{"compound": "AlN (aluminum nitride)", "system": "C(N) defect, charge -1, atom: Al with 1 C at 1.89 Å and 3 N at 1.91 to 1.92 Å, 1.9 Å from the defect", "method": "PBEsol ΔSCF on r2SCAN geometries", "remark": "such values missed their lab check, which had only other elements", "EB(Al 2p) − EB(Al 2p, perfect crystal) [eV]": -1.23}
{"compound": "alpha-alumina", "system": "Ta(Al) defect, charge +2, atom: Al with 6 O at 1.81 to 2.07 Å, 2.8 Å from the defect", "method": "HSE06 ΔSCF on r2SCAN geometries", "remark": "such values missed their lab check, which had only other elements", "EB(Al 2p) − EB(Al 2p, perfect crystal) [eV]": 1.11}
{"compound": "amorphous Al2O3 film on amorphous InGaZnO4", "system": "Al atom (bonded to 5 O at 1.81 to 2.02 Å; 4.7 Å into the amorphous Al2O3 from the interface) in a stack", "method": "PBEsol ΔSCF on HSE06 geometries", "remark": "atoms' shifts narrowly missed their lab check; one small model of the interface; the frozen core made Al's shifts 12% off in test molecules", "Al 2p binding energy shift relative to the average inside the amorphous Al2O3 [eV]": 0.39, "ΔEB(Al 2p, initial state) relative to the amorphous Al2O3 interior mean [eV]": 0.46, "final-state (relaxation) component of the Al 2p chemical shift referenced to the mean peak position inside the amorphous Al2O3 [eV]": -0.07}
{"compound": "Al2O3 on In-terminated InAs(001)", "system": "Al atom (bonded to 4 O at 1.71 to 1.85 Å; 4.4 Å into the amorphous Al2O3 from the interface) in a stack", "method": "PBEsol ΔSCF on HSE06 geometries", "remark": "atoms' shifts narrowly missed their lab check; one small model of the interface; the frozen core made Al's shifts 12% off in test molecules", "Al 2p binding energy shift relative to the average inside the amorphous Al2O3 [eV]": 0.37, "ΔEB(Al 2p, initial state) relative to the amorphous Al2O3 interior mean [eV]": 0.36, "final-state (relaxation) component of the Al 2p chemical shift referenced to the mean peak position inside the amorphous Al2O3 [eV]": 0.01}
{"compound": "amorphous Al2O3 on amorphous SiO2", "system": "Al atom (bonded to 4 O at 1.73 to 1.78 Å; 4.8 Å from the defect's centre; 0.9 Å into the amorphous Al2O3 from the interface) at interstitial H (charge -1; 0.5 Å into the amorphous Al2O3 from the interface) in a stack", "method": "PBEsol ΔSCF on HSE06 geometries", "remark": "atoms' shifts narrowly missed their lab check; one small model of the interface; includes a wider rearrangement of the stack; the frozen core made Al's shifts 12% off in test molecules; not converged with the cell's size", "Al 2p binding energy shift relative to the average inside the defect-free amorphous Al2O3 [eV]": -0.65, "Al 2p ΔBE (initial-state part, ref. mean BE inside a-Al2O3 without the defect) [eV]": -0.82}
{"compound": "Al2O3-covered Al0.25Ga0.75N(0001)", "system": "Al atom (bonded to 3 O at 1.77 to 1.81 Å and 1 N at 1.89 Å; 1.0 Å into the amorphous Al2O3 from the interface at the N face (000-1) of Al0.25Ga0.75N) in a stack", "method": "r2SCAN ΔSCF on HSE06 geometries", "remark": "atoms' shifts narrowly missed their lab check; one small model of the interface; the glass has partly ordered; the frozen core made Al's shifts 12% off in test molecules; includes this model's interface dipole", "Al 2p core-level shift with respect to the mean binding energy in the Al0.25Ga0.75N interior [eV]": 1.01}
{"compound": "sandwich of non-crystalline Al2O3 between TiN(001) slabs (oxygen content raised by 5.2 atoms per nm²)", "system": "Al atom (bonded to 4 O at 1.78 to 1.80 Å; 3.2 Å into the amorphous Al2O3 from the electrode's outer plane) in a stack", "method": "r2SCAN ΔSCF", "remark": "atoms' shifts narrowly missed their lab check; one small model of the interface; the stack has a lower, rebuilt form; the shift's zero is unsure by a few tenths of an eV; the frozen core made Al's shifts 12% off in test molecules", "Al 2p peak shift toward higher binding energy from the average position in a-Al2O3 at 3 to 5.5 Å from the metal surface [eV]": -0.28}
{"compound": "sandwich of non-crystalline Al2O3 between TaN(001) slabs (oxygen content raised by 4.8 atoms per nm²)", "system": "added Al atom (bonded to 1 O at 1.76 Å and 3 N at 1.83 to 2.00 Å; 0.3 Å outside the electrode's outer plane) at Al on Ta's site (0.3 Å outside the electrode's outer plane) in a stack", "method": "PBEsol ΔSCF on r2SCAN geometries", "remark": "atoms' shifts narrowly missed their lab check; one small model of the interface; the stack has a lower, rebuilt form; the shift's zero is unsure by a few tenths of an eV; the frozen core made Al's shifts 12% off in test molecules", "ΔBE(Al 2p) vs. the defect-free a-Al2O3 average at 3–5.5 Å from the metal [eV]": -1.04, "Al 2p core-level shift in the initial-state approximation, referenced to the average over sites 3–5.5 Å from the metal in defect-free a-Al2O3 [eV]": -0.13, "final-state component of the Al 2p CLS vs. the mean line in defect-free a-Al2O3 at 3–5.5 Å from the metal [eV]": -0.91}
{"compound": "diamond-cubic Ge", "space_group": "Fd-3m", "system": "Al on Ge's site next to interstitial F, at the measured lattice, charge -2, atom: Al with 1 F at 1.80 Å and 4 Ge at 2.45 to 2.58 Å, part of the defect", "method": "r2SCAN ΔSCF", "remark": "such values missed their lab check, which had only other elements; one k-point can split like atoms by about 0.3 eV", "Al 2p XPS chemical shift vs. Al on the Ge site (q = -1) [eV]": -0.03, "initial-state term of ΔEB(Al 2p) (reference: Al on the Ge site, defect charge -1) [eV]": -0.19, "final-state component of the Al 2p CLS (vs. Al_Ge with q = -1) [eV]": 0.16}
{"compound": "Al2O3-covered GaN(0001)", "system": "Al atom (bonded to 5 O at 1.82 to 1.93 Å; 2.3 Å from the defect's centre; 4.2 Å into the amorphous Al2O3 from the interface at the N face (000-1) of GaN) at interstitial H (charge +1; 3.5 Å into the amorphous Al2O3 from the interface at the N face (000-1) of GaN) in a stack", "method": "HSE06 ΔSCF", "remark": "atoms' shifts narrowly missed their lab check; one small model of the interface; the glass has partly ordered; includes a wider rearrangement of the stack; the frozen core made Al's shifts 12% off in test molecules", "Al 2p binding energy shift relative to the average inside the defect-free amorphous Al2O3 [eV]": 0.78}
{"compound": "Ti3AlC(001)–amorphous HfO2–Ti3AlC(001) junction", "system": "Al atom (bonded to 8 Ti at 2.85 to 3.13 Å and 1 Hf at 3.30 Å; 1.7 Å from the defect's centre; in the electrode's outer plane) at an O vacancy (1.8 Å into the amorphous HfO2 from the electrode's outer plane) in a stack", "method": "PBEsol ΔSCF on r2SCAN geometries", "remark": "atoms' shifts narrowly missed their lab check; one small model of the interface; the stack's own moments are left out; the frozen core made Al's shifts 12% off in test molecules", "shift in the aluminum 2p binding energy from its average in the interior of the electrode in the structure without the defect [eV]": 0.33, "ΔE_init(Al 2p) relative to the mean binding energy inside the electrode of the defect-free cell [eV]": 0.45, "final-state contribution to the Al 2p core-level shift relative to the mean line inside the electrode without the defect [eV]": -0.12}
{"compound": "Al2O3 on Si(001)", "system": "Al atom (bonded to 4 O at 1.80 to 1.89 Å; 5.8 Å into the amorphous Al2O3 from the interface) in a stack", "method": "HSE06 ΔSCF", "remark": "atoms' shifts narrowly missed their lab check; one small model of the interface; the frozen core made Al's shifts 12% off in test molecules", "Al 2p binding energy shift relative to the average inside the amorphous Al2O3 [eV]": 0.72}